Computed values

## In6Ga2Bi [C2/m, no. 12]
DFT (r2SCAN) results
remark: doubtful
average DOS within approximately ±0.2 eV of the Fermi level: 0.413 states/eV per atom

## Fe5Pt [R-3m, no. 166], (11-20) face, 5.8 Å film
hybrid DFT (HSE06) results
remark: not the ground state
average DOS within approximately ±0.2 eV of the Fermi level: 0.307 states/eV per atom
spin polarization near the Fermi level: -25.39 %
largest atomic spin magnetic moment: 3.463 μ_B

## BaMgCu [P4/nmm, no. 129], (100) face, 6.5 Å film
DFT (r2SCAN) results
average DOS within approximately ±0.2 eV of the Fermi level: 1.097 states/eV per atom

## La4Ag3Cu [P4/mmm, no. 123], (110) face, 10.5 Å film
DFT (PBEsol) results
remark: doubtful
average DOS within approximately ±0.2 eV of the Fermi level: 0.991 states/eV per atom